Computed values

r2SCAN predicts that Ag$_{2}$Al$_{2}$Se$_{3}$S [C2, No. 5] has a volume of 23.7 Å³/atom. r2SCAN gives the (001) surface of Zr5Ge4 [P41212] (ending in half a plane of Zr over Zr and Ge) a mean surface energy of 1.82 J/m² and a mean tensile surface stress averaged over directions of 1.7 N/m. r2SCAN with HSE06 band edges predicts that Mg on Er's site in ErPO4 [I41/amd] (in the growth that favours it most) (remark: further charges may be stable) has a formation energy with Fermi level at valence band top (charge 0) of 2.09 eV and a formation energy with Fermi level at valence band top (charge -1) of 3.41 eV. r2SCAN+rVV10 predicts that AuBS$_{2}$ [C2/c, No. 15] has a layer electron affinity of 3.61 eV, a layer thickness between outermost nuclei of 2.08 Å, a layer spacing in the crystal of 4.88 Å and a shortest contact between layers of 3.46 Å. r2SCAN gives the Mg$_{Hf}$–W$_{Hf}$ complex in monoclinic HfO$_{2}$ [P2$_{1}$/c, No. 14] (remark: the host may rearrange around Mg_Hf–W_Hf(+2)) a binding energy (positive if they attract) (Mg_Hf(0) + W_Hf(+2) → Mg_Hf–W_Hf(+2)) of 0.30 eV. HSE06 predicts that an Ag$_{Mg}$ center in AgMgAsO$_{4}$ [I$\bar{4}$, No. 82] (remark: further charges may be stable) has a transition level above valence band (0/-1) of 1.54 eV and a transition level below conduction band (0/-1) of 1.97 eV. r2SCAN gives a ZnO(21$\bar{3}$0) slab (outermost layer ZnO, subsurface ZnO, from the bulk band edges) an electron affinity of 4.98 eV. When ZnO (P63mc) is measured, the electron affinity is 4.5 eV. r2SCAN+U gives a Tutton's salt Cs$_{2}$Mn(SO$_{4}$)$_{2}$·6H$_{2}$O(10$\bar{2}$) slab (outermost layer H, subsurface H and H, from the bulk band edges) an ionization potential of 5.12 eV. HSE06 gives a Na$_{2}$SO$_{4}$·8H$_{2}$O(111) slab [P$\bar{1}$, No. 2] (outermost layer a half layer of O$_{2}$H$_{2}$, subsurface NaH$_{2}$, from the bulk band edges) an ionization potential of 8.23 eV. HSE06 predicts that a Ca$_{2}$CuF$_{8}$(010) slab [C2/m, No. 12] (outermost layer 2 F, subsurface Ca$_{2}$CuF$_{4}$, from the bulk band edges) has an ionization potential of 9.94 eV. HSE06 predicts that a N$_{O}$ center in MgAl$_{2}$O$_{4}$ spinel has a transition level above valence band (+3/+2) of 0.92 eV, a transition level below conduction band (+3/+2) of 6.25 eV, a transition level above valence band (+2/+1) of 1.31 eV, a transition level below conduction band (+2/+1) of 5.87 eV, a transition level above valence band (+1/0) of 1.56 eV and a transition level below conduction band (+1/0) of 5.62 eV. r2SCAN+rVV10 gives YScC [P2$_{1}$/m, No. 11] a layer net moment of 0.11 μB per formula unit, a layer thickness between outermost nuclei of 2.80 Å, a layer spacing in the crystal of 5.88 Å and a shortest contact between layers of 3.79 Å. HSE06 predicts that a Se$_{Si}$ center in Ba$_{2}$SiSe$_{4}$ [P2$_{1}$/m, No. 11] (remark: further charges may be stable) has a transition level above valence band (+2/0) of 0.64 eV, a transition level below conduction band (+2/0) of 2.61 eV, a transition level above valence band (0/-2) of 1.68 eV, a transition level below conduction band (0/-2) of 1.57 eV, a transition level above valence band (-2/-4) of 2.28 eV and a transition level below conduction band (-2/-4) of 0.97 eV. r2SCAN gives a Nd$_{3}$RuO$_{7}$(110) slab [Amm2, No. 38] (outermost layer a half layer of O, subsurface O and O) a mean surface energy of 1.13 J/m², a filled surface states above valence top of 0.76 eV, an empty surface states below conduction bottom of 0.11 eV and a mean tensile surface stress averaged over directions of 0.8 N/m. r2SCAN gives a y-Y$_{2}$Si$_{2}$O$_{7}$(001) slab (outermost layer 2 O, subsurface Si) a surface energy of 1.08 J/m2. HSE06 predicts that a K$_{3}$HSe$_{2}$O$_{8}$(100) slab [C2/c, No. 15] (outermost layer K, subsurface 2 O, from the bulk band edges) has an electron affinity of 0.91 eV. r2SCAN predicts that a neutral V$_{Mo}$ center in Mo$_{15}$S$_{19}$ [P6$_{3}$/m, No. 176] (Wyckoff position 12i (0.17, 0.68, 0.13), Mo-rich limit) has a formation energy of 2.24 eV. DD-RSH-CAM gives a N$_{O}$ center in BaGeTeO$_{6}$ [P312, No. 149] a transition level above valence band (+1/0) of 2.95 eV, a transition level below conduction band (+1/0) of 4.11 eV, a transition level above valence band (0/-1) of 4.57 eV and a transition level below conduction band (0/-1) of 2.49 eV. HSE06 predicts that a v$_{V}$ center in Mg$_{2}$VN$_{3}$ [Cmc2$_{1}$, No. 36] (remark: further charges may be stable) has a transition level above valence band (+3/+1) of 0.69 eV, a transition level below conduction band (+3/+1) of 2.36 eV, a transition level above valence band (+1/0) of 2.16 eV, a transition level below conduction band (+1/0) of 0.89 eV, a transition level above valence band (0/-1) of 2.87 eV and a transition level below conduction band (0/-1) of 0.19 eV. r2SCAN gives a neutral V$_{S}$ center in Al$_{2}$SiS [I$\bar{4}$2d, No. 122] (sulfur chemical potential at its upper limit) a unrelaxed formation energy of 4.52 eV and a change of net moment of 0.0 μB. HSE06 gives a S$_{F}$ center in rhombohedral LaOF [R$\bar{3}$m, No. 166] (remark: further charges may be stable) a transition level above valence band (+3/+1) of 1.46 eV, a transition level below conduction band (+3/+1) of 4.39 eV, a transition level above valence band (+1/-1) of 2.19 eV and a transition level below conduction band (+1/-1) of 3.66 eV. HSE06 predicts that a V$_{Zn}$ center in InGaZnO$_{4}$ [P2/m, No. 10] (ordered arrangement of the alloy atoms) (remark: the host may rearrange around v_Zn(+1); a lower state of v_Zn(+1) may be missing) has a transition level above valence band (+1/-2) of 1.20 eV and a transition level below conduction band (+1/-2) of 1.78 eV. HSE06 gives a 6-MnP$_{4}$(010) slab (outermost layer MnP$_{4}$, subsurface MnP$_{2}$, from the bulk band edges) an electron affinity of 3.95 eV. HSE06 predicts that the (101) surface of MgCdTe2 [Pm] (ending in MgTe (out of MgCdTe2) over MgCdTe2, from the bulk band edges) has an electron affinity of 3.15 eV.